We ran B2GP-PLYP-D3(BJ)//ωB97X-D3(BJ) on the gas-phase dissociative electron attachment e⁻ + RhMeF → RhF + CH3⁻ (remark: not checked against measurements) and found that its 0 K thermochemical threshold energy is 2.24 eV.
We ran rev-vdW-DF2//r²SCAN+rVV10 on a neutral Bi atom on Si's site in H-covered Si(111) (1.15 nm² cell) (remark: r2SCAN+rVV10 missed its lab check) and found that its segregation energy from the eighth atomic layer to the top atomic layer (negative if favourable) is 0.48 eV, its segregation energy from the eighth atomic layer to the second atomic layer (negative if favourable) is 0.09 eV, its segregation energy from the eighth atomic layer to the third atomic layer (negative if favourable) is -0.02 eV, its segregation energy from the eighth atomic layer to the fourth atomic layer (negative if favourable) is 0.00 eV and its segregation energy from the eighth atomic layer to the top atomic layer, with that site's H gone to the gas as ½ H2 (negative if favourable) is -1.40 eV.
When the gas-phase dissociation MgH(NMe2) → MgH + NMe2 is calculated with r²SCAN-D4//ωB97X-D3(BJ) (remark: not checked against measurements), the dissociation energy at 0 K is 2.62 eV.
When an O atom (neighbours Ga at 1.79 Å (which has 4 O), Ga at 1.79 Å (4 O); 2.98 Å from the defect) at an O vacancy (charge +2; the missing O was bonded to 2 In and 2 Zn; nearest metals Zn at 2.3 Å, Zn at 3.1 Å, In at 3.1 Å and In at 3.2 Å) in amorphous InGaZnO4 of low density (5.24 g/cm³) (1 eV broadening, energy scale calibrated to ZnO's measured peak) is calculated with r²SCAN with half a core hole (remark: not checked against measurements; a learned potential made the glass), the peak absorption cross section at the oxygen K edge (1st peak out of 4) is 1.08 Mb, the maximum cross-section σ_max of O K-edge absorption peak 2 of 4 is 1.06 Mb, the O K-edge absorption cross section at the 3rd of 4 peaks is 0.57 Mb and the σ_peak (O K-edge, peak 4 of 4) is 0.59 Mb.
When Ge at the Zr position neighboring interstitial O in monoclinic zirconium oxide in No. 14 (charge +2, on the O site with 3 Zr at 2.05 to 2.16 Å, atom: Zr with 8 O at 2.06 to 2.34 Å, 2.3 Å from the defect) is calculated with HSE06 ΔSCF on r²SCAN geometries (remark: such values missed their lab check, which had only other elements), the ΔBE(Zr 3d) vs. defect-free bulk is 0.57 eV.
When the reaction SiHCl3(g) → SiHCl2* + Cl* (dissociative adsorption; SiHCl2 goes to the Si atom and Cl to the Ga atom) at the two atoms of one dimer (bare Si and bare Ga) on H-terminated Si(001)-(2×1) except at the reaction site (surface supercell of 2.36 nm²) is calculated with r²SCAN+rVV10 (remark: this method missed its lab check on barriers), the activation energy from the adsorbed state is 0.50 eV, the apparent activation energy (TS relative to the separated reactants) is 0.06 eV, the Ea,rev is 1.44 eV and the overall activation energy, largest rise from any state to a later one is 0.50 eV.
When hydroxylated monoclinic HfO2(-111), with 2.3 terminal OH and 2.3 bridging OH per nm², after replacing 4.6 OH per nm² by F (cell area 1.31 nm²) is calculated with r²SCAN+rVV10, the vacuum level offset between the modified and unmodified surfaces (modified minus unmodified), referenced to the bulk-like region of the slab is 0.36 eV.
When gaseous GaBr3(NCMe) (name: (acetonitrile)tribromogallium) is calculated with ωB97M-V without VV10//ωB97X-D3(BJ), the dipole moment is 9.36 D.
We ran r²SCAN on the Σ3 (110) twist grain boundary in bcc Fe (remark: not checked against measurements) and found that its bulk W_sep on the GB planes is 5.05 J m-2.
We ran r²SCAN+rVV10 on one Ir adatom on the Mo(110) surface biaxially compressed by 3% and found that its nearest Mo neighbor distance in the transition-state geometry of the most favorable hop is 2.37 Å, its saddle-point height over the outermost atom of the clean surface, lowest-energy hopping path is 1.89 Å, its Bader charge in the transition state (TS) of the easiest hop is -0.81 e and its adatom local spin magnetic moment, magnitude, by Hirshfeld analysis at the saddle of the minimum-barrier hop is 0.00 μ_B.
We ran RPA+rSE@PBEsol//r²SCAN+rVV10 on MeOH adsorbed on amorphous Al2O3 with 7.2 OH per nm² (molecular adsorption, coverage 0.90 nm⁻²) (remark: not checked against measurements; one small patch, and a learned potential made the glass; the surface is metastable, as it has a lower form) and found that its E_ads (negative for stable adsorption) is -1.09 eV.
When the initial uptake of pentakis(dimethylamido)tantalum after the inhibitor acetylacetone (enol) (100 Pa; a layer with a one-molecule gap in each cell wherever it stays) on bare Cu(111) versus methylated amorphous SiO2 (a model of SiOCH), with 2.8 Si-CH3 and 1.4 OH per nm² (10 Pa precursor partial pressure) is calculated with transition-state theory on r²SCAN+rVV10 (no better than guessing on published processes) (remark: this method missed its lab check on sticking probabilities; first steps on ideal surfaces, not a film's selectivity; one patch of a glass that a learned potential made; the slab may have a lower form; this approach missed its lab check on selectivity; uptake on Cu(111) may be too high), the log10 of the ratio of the uptake rate on Cu(111) to that on SiOCH at 150 °C is -1.4, the log10 of the ratio of the uptake rate on Cu(111) to that on SiOCH at 250 °C is -2.2 and the log10 of the ratio of the uptake rate on Cu(111) to that on SiOCH at 350 °C is -2.7.